Calculated properties

Calculations on V_O + 2 F near the a-HfO2/a-In3GaZn2O8 interface (0.5 Å into the a-In3GaZn2O8 from interface 2) with HSE06 hybrid DFT (remark: one site in one model; shallow levels aren't counted) yield a stable charge across the gap of amorphous In3GaZn2O8 of 0.00 e.
With HSE06 hybrid DFT, we obtain for oxygen vacancy near the a-Al2O3/a-In3GaZn2O8 interface (interface 2, depth 6.7 Å into a-In3GaZn2O8, 4 indium neighbors) (remark: one site in one model; shallow levels aren't counted; the defect moves or rebonds away from this site; a lower structure may be missing) a stable charge across the gap of amorphous In3GaZn2O8 of 2 e.